| Crystal | Case | Method | Remark | Result |
|---|---|---|---|---|
| SiHMe3 adsorbed on fluorinated monoclinic HfO2(001), with 7.6 bridging F per nm² | coverage 0.95 per nm², intact | r2SCAN+rVV10 | one of several forms of this termination; the surface is metastable, as it has a lower form | surface preparation energy (distortion to the adsorption geometry) 0.10 eV; adsorbate strain energy (distortion/interaction analysis) 0.06 eV; interaction term of the adsorption energy, with adsorbate and surface in their deformed geometries -1.02 eV; nonlocal dispersion component of E_ads -0.34 eV |
| SiMe3Cl adsorbed on α-cristobalite SiO2(101) with 4.9 F per nm² | coverage 0.61 per nm², intact | r2SCAN+rVV10 | - | surface preparation energy (distortion to the adsorption geometry) 0.01 eV; adsorbate strain energy (distortion/interaction analysis) 0.01 eV; interaction term of the adsorption energy, with adsorbate and surface in their deformed geometries -0.47 eV; nonlocal dispersion component of E_ads -0.26 eV |
| Al(NMe2)3 adsorbed on bare α-Al2O3(0001) | molecularly adsorbed at 0.73 per nm² | r2SCAN+rVV10 | partly dissociated, with a bond stretched by over 18% | surface preparation energy (distortion to the adsorption geometry) 2.17 eV; adsorbate strain energy (distortion/interaction analysis) 4.80 eV; interaction term of the adsorption energy, with adsorbate and surface in their deformed geometries -13.52 eV; nonlocal dispersion component of E_ads -0.84 eV |
| SiMe2(NMe2)2 adsorbed on hydroxylated monoclinic ZrO2(-111), with 4.5 bridging OH per nm² | molecularly adsorbed at 0.75 per nm² | r2SCAN+rVV10 | a bond of the surface opens | surface preparation energy (distortion to the adsorption geometry) 0.64 eV; adsorbate strain energy (distortion/interaction analysis) 0.73 eV; interaction term of the adsorption energy, with adsorbate and surface in their deformed geometries -2.74 eV; nonlocal dispersion component of E_ads -0.79 eV |
| MoOCl4 on Si(100)-(2×1) where every dimer carries one OH on one atom and one H on the other, the OH always on the same side of the row | molecularly adsorbed at 0.85 per nm² | r2SCAN+rVV10 | the gap nearly closes, so it's sensitive to the cell and method; at best metastable, as a reacted form is lower in r2SCAN+rVV10 | surface preparation energy (distortion to the adsorption geometry) 0.24 eV; adsorbate strain energy (distortion/interaction analysis) 0.25 eV; interaction term of the adsorption energy, with adsorbate and surface in their deformed geometries -1.82 eV; nonlocal dispersion component of E_ads -0.46 eV; change in zero-point energy upon adsorption 0.01 eV; highest harmonic vibrational frequency of the adsorbate 1046 cm^-1 |
| GaEt3 adsorbed on bare Co(0001) | molecularly adsorbed at 1.19 per nm² | r2SCAN+rVV10 | at best metastable, as a reacted form is lower in r2SCAN+rVV10 | surface preparation energy (distortion to the adsorption geometry) 0.19 eV; adsorbate strain energy (distortion/interaction analysis) 0.76 eV; interaction term of the adsorption energy, with adsorbate and surface in their deformed geometries -2.54 eV; nonlocal dispersion component of E_ads -0.81 eV |
| thiophene adsorbed on bare Ru(0001) | molecularly adsorbed at 0.99 per nm² | r2SCAN+rVV10 | at best metastable, as a reacted form is lower in r2SCAN+rVV10 | surface preparation energy (distortion to the adsorption geometry) 0.32 eV; adsorbate strain energy (distortion/interaction analysis) 1.23 eV; interaction term of the adsorption energy, with adsorbate and surface in their deformed geometries -4.50 eV; nonlocal dispersion component of E_ads -0.65 eV |
| Si(nPr)Cl3 adsorbed on β-Si3N4(0001) with 6.0 F and 6.0 NH per nm² | molecularly adsorbed at 0.67 per nm² | r2SCAN+rVV10 | - | surface preparation energy (distortion to the adsorption geometry) 0.01 eV; adsorbate strain energy (distortion/interaction analysis) 0.02 eV; interaction term of the adsorption energy, with adsorbate and surface in their deformed geometries -0.55 eV; nonlocal dispersion component of E_ads -0.37 eV |
| Ti(OEt)4 adsorbed on bare Cu(111) | molecularly adsorbed at 0.67 per nm² | r2SCAN+rVV10 | - | surface preparation energy (distortion to the adsorption geometry) 0.14 eV; adsorbate strain energy (distortion/interaction analysis) 0.24 eV; interaction term of the adsorption energy, with adsorbate and surface in their deformed geometries -2.01 eV; nonlocal dispersion component of E_ads -0.90 eV |
| trisilylamine adsorbed on bare TiN(100) | molecularly adsorbed at 0.86 per nm² | r2SCAN+rVV10 | at best metastable, as a reacted form is lower in r2SCAN+rVV10 | surface preparation energy (distortion to the adsorption geometry) 0.40 eV; adsorbate strain energy (distortion/interaction analysis) 2.67 eV; interaction term of the adsorption energy, with adsorbate and surface in their deformed geometries -4.97 eV; nonlocal dispersion component of E_ads -0.65 eV |